Simulation summary

ωB97M-V//ωB97X-D3(BJ) gives the gas-phase dissociation SiMe2F2⁺ → SiMe2F + F⁺ (remark: not checked against measurements) a 0 K dissociation energy of 13.93 eV. ωB97M-V//ωB97X-D3(BJ) predicts that gas-phase fragmentation of the InCl(OH)⁻ anion to Cl⁻ and neutral In(OH) (remark: not checked against measurements) has a 0 K dissociation energy of 1.36 eV. ωB97M-V//ωB97X-D3(BJ) gives elimination of neutral H₂O from gaseous AlH(OH₂)⁻ (a loosely bound anionic complex) to form AlH⁻ (remark: not checked against measurements) a 0 K dissociation energy of 0.39 eV. ωB97M-V//ωB97X-D3(BJ) predicts that the gas-phase dissociation AlCl2(OSiH3)⁺ → AlCl2⁺ + SiH3O (remark: not checked against measurements) has a 0 K dissociation energy of 2.74 eV. ωB97M-V//ωB97X-D3(BJ) predicts that loss of H⁺ from gas-phase TaHF₂⁺ leaving neutral TaF₂ (remark: not checked against measurements; a ground state's spin is unsure) has a 0 K dissociation energy of 8.58 eV. ωB97M-V//ωB97X-D3(BJ) predicts that the gas-phase dissociation iPr-fmd⁻ → (CH3)2CHNCHN + iPr⁻ (parent molecule: the neutral radical of the N,N'-diisopropylformamidinato ligand) (remark: not checked against measurements) has a 0 K dissociation energy of 5.51 eV. ωB97M-V//ωB97X-D3(BJ) gives the gas-phase dissociation InHEt2⁺ → InHEt⁺ + C2H5 (remark: not checked against measurements) a 0 K dissociation energy of 0.81 eV. ωB97M-V//ωB97X-D3(BJ) predicts that the gas-phase dissociation MoOCl(NEt2)⁻ → MoCl(NEt2)⁻ + O (remark: not checked against measurements; a ground state's spin is unsure) has a 0 K dissociation energy of 6.79 eV. ωB97M-V//ωB97X-D3(BJ) gives the I⁻ + Cl dissociation channel of gas-phase ICl⁻ (remark: not checked against measurements) a 0 K dissociation energy of 1.60 eV. ωB97M-V//ωB97X-D3(BJ) predicts that the gas-phase dissociation NbF5(AsH3)⁺ (in loosely held pieces) → NbF5 + AsH3⁺ (remark: not checked against measurements) has a 0 K dissociation energy of 0.53 eV. ωB97M-V//ωB97X-D3(BJ) gives the gas-phase reaction TiCl₃(OAc)⁻ → TiCl₂(OAc)⁻ + Cl (remark: not checked against measurements; far from the other functionals) a 0 K dissociation energy of 4.44 eV. ωB97M-V//ωB97X-D3(BJ) gives the gas-phase dissociation BCl2(OMe)⁺ → BCl2 + OCH3⁺ (rearranged) (remark: not checked against measurements) a 0 K dissociation energy of 2.07 eV. ωB97M-V//ωB97X-D3(BJ) predicts that the gas-phase dissociation MoCl2(OMe)⁺ → MoCl(OMe)⁺ + Cl (remark: not checked against measurements) has a 0 K dissociation energy of 3.61 eV. ωB97M-V//ωB97X-D3(BJ) predicts that the gas-phase dissociation InMe2(tBu)⁻ → InMe(tBu)⁻ + CH3 (remark: not checked against measurements) has a 0 K dissociation energy of 1.72 eV. ωB97M-V//ωB97X-D3(BJ) gives the gas-phase dissociation Hf(CH2SiMe3)Cl3⁺ (rearranged) → HfCl3⁺ + CH2SiMe3 (remark: not checked against measurements) a 0 K dissociation energy of 2.37 eV. ωB97M-V//ωB97X-D3(BJ) gives the gas-phase dissociation GaMe(OH2)⁻ (in loosely held pieces) → Ga(OH2)⁻ (as loosely held pieces) + CH3 (remark: not checked against measurements; more diffuse functions might bind the anion more; the ion is at best metastable; a dipole-bound anion wouldn't show in this basis) a 0 K dissociation energy of 2.31 eV. ωB97M-V//ωB97X-D3(BJ) predicts that the gas-phase dissociation Hf(NMe2)3(OiPr)⁺ → Hf(NMe2)2(OiPr) + NMe2⁺ (remark: not checked against measurements; a ground state's spin is unsure; the ion is taken intact, though it has a lower isomer) has a 0 K dissociation energy of 5.95 eV. ωB97M-V//ωB97X-D3(BJ) predicts that the gas-phase dissociation AlMe(nBu)⁺ → Al(nBu)⁺ + CH3 (remark: not checked against measurements) has a 0 K dissociation energy of 3.51 eV. ωB97M-V//ωB97X-D3(BJ) predicts that gas-phase Ta⁻ loss from Ta(SH)⁻ with SH as the neutral fragment (remark: not checked against measurements; an atom's spin-orbit lowering may be too small) has a 0 K dissociation energy of 4.36 eV. ωB97M-V//ωB97X-D3(BJ) predicts that the gas-phase dissociation IrI⁺ → Ir + I⁺ (remark: not checked against measurements; includes a large, rough spin-orbit shift; the ion may have a lower form) has a 0 K dissociation energy of 4.25 eV. ωB97M-V//ωB97X-D3(BJ) predicts that the gas-phase dissociation SH(OMe)⁻ → S(OMe)⁻ + H (remark: not checked against measurements) has a 0 K dissociation energy of 1.80 eV. ωB97M-V//ωB97X-D3(BJ) predicts that the gas-phase dissociation RhMe(CO)3⁻ → Rh(CO)3⁻ + CH3 (remark: not checked against measurements) has a 0 K dissociation energy of 1.11 eV. ωB97M-V//ωB97X-D3(BJ) gives gas-phase fragmentation of the CoH(CO)₂⁻ anion to H⁻ and neutral Co(CO)₂ (remark: not checked against measurements; the double hybrid and the other functionals disagree) a 0 K dissociation energy of 2.65 eV. ωB97M-V//ωB97X-D3(BJ) predicts that the gas-phase dissociation MeSO3H⁺ → CH3SO3 + H⁺ (parent molecule: methanesulfonic acid) (remark: not checked against measurements) has a 0 K dissociation energy of 7.21 eV.